Calculated properties

crystal & space group & system & theory & result \\
\hline
K2OsMoO6 & P4/mmm, No. 123 & - & vdW-DF-cx & D(E) averaged from about 0.2 eV below to about 0.2 eV above E_F 0.289 states/eV per atom \\
CoNiTe2 & P-3m1, No. 164 & - & LDA & D(E) averaged from about 0.2 eV below to about 0.2 eV above E_F 0.799 states/eV per atom; average electron speed at the Fermi level 3.310 10⁵ m/s \\
ZrTi2VC4 & Pmmm, No. 47 & -3.6% equibiaxial strain in (001) & PBE & D(E) averaged from about 0.2 eV below to about 0.2 eV above E_F 0.306 states/eV per atom; strain energy per atom 49.72 meV atom⁻¹; mean biaxial stress (tension positive) -22.01 GPa \\
SrHfNi2Sb2 & R3m & +2% uniaxial strain along [1-100] & PBEsol & D(E) averaged from about 0.2 eV below to about 0.2 eV above E_F 0.192 states/eV per atom; strain energy per atom 3.137 meV atom⁻¹; σ (uniaxial, tension positive) 2.451 GPa \\